DFT results

BaAu₂O₂ in I4₁/amd; r2SCAN; calculated band gap: 1.98 eV
TiWV₂C₄ in C2/m; r²SCAN+D3(BJ); calculated band gap: 0.00 eV
Zr2WCr2Mo in C2/m; r2SCAN; calculated band gap: 0.00 eV
Mo₃IrPtAl₃ in R3; HSE03; calculated band gap: 0.00 eV
CaMgMo₂N₆ in P1, under biaxial strain of -2% in the (010) plane; HSE06@PBE; calculated band gap: 1.06 eV
AlBNP in C2/m, under an applied pressure of 15 GPa; HSE06; calculated band gap: 1.89 eV
SiNH₆F in R3m, under an applied pressure of 0.5 GPa; B3PW91; calculated band gap: 7.06 eV
PdPtB in P2/m, +2.25% biaxial strain in the (001) plane; HSE06; calculated band gap: 0.00 eV
HgInBr₄ in P1̄, constrained to the HgGaBr₄ lattice; DD-r²SCANH; calculated band gap: 3.93 eV
Ga₃B₃P₂Sb₄ in Cm; TASK; calculated band gap: 0.43 eV
La₃In₂Ga in P3̄m1, under biaxial strain of +0.8% in the (112̄0) plane; HSE06; calculated band gap: 0.00 eV
Hf₂TiPd₄P₄ in Pm, -1.5% strain applied along the [001] axis; HSE06; calculated band gap: 0.00 eV